compound & space group & case & functional & remark & result \\
\hline
η2-AlCu & C2/m & - & LDA & - & density of states N(E) averaged over approximately E$_{F}$ ± 0.4 eV 0.185 states/eV per atom \\
Lu$_{2}$Zn$_{17}$ & R-3m & Zn-site Cd (Cd$_\text{Zn}$) (10-fold site), 1 of 34 replaced & BLYP & - & density of states N(E) averaged over approximately E$_{F}$ ± 0.4 eV 0.232 states/eV per atom \\
In$_{2}$AlP$_{3}$ & P-3m1 & neutral In-site vacancy (V$_\text{In}$), 24-atom supercell & vdW-DF-cx & - & density of states N(E) averaged over approximately E$_{F}$ ± 0.4 eV 0.521 states/eV per atom \\
TaTi$_{2}$Se$_{6}$ & - & Se-site P (P$_\text{Se}$) (next to 3 Ti) in a sheet, 16.7% P doping & r2SCAN+SOC & - & density of states N(E) averaged over approximately E$_{F}$ ± 0.4 eV 0.203 states/eV per atom \\
tungsten(IV) telluride (WTe$_{2}$) & Pmn2$_{1}$ & Te-site Sb (Sb$_\text{Te}$) (site 4 of 4), 6.25% Sb doping & PBE+D3(BJ) & - & density of states N(E) averaged over approximately E$_{F}$ ± 0.4 eV 0.291 states/eV per atom \\
MoReS$_{2}$Te$_{2}$ & Imm2 & - & r2SCAN & - & density of states N(E) averaged over approximately E$_{F}$ ± 0.4 eV 0.381 states/eV per atom \\
vanadium(IV) sulfide (VS$_{2}$) & P6$_{3}$/mmc & neutral S-site vacancy (v$_\text{S}$), 24-atom supercell & PBE+D3(BJ) & - & density of states N(E) averaged over approximately E$_{F}$ ± 0.4 eV 0.484 states/eV per atom; DOS spin polarization near E$_{F}$ -10.33 %; net spin magnetic moment per cell 3.234 μB; maximum local spin moment 0.731 μB \\
Hf$_{2}$CSn MAX phase & P6$_{3}$/mmc & - & PBE & doubtful & density of states N(E) averaged over approximately E$_{F}$ ± 0.4 eV 0.312 states/eV per atom \\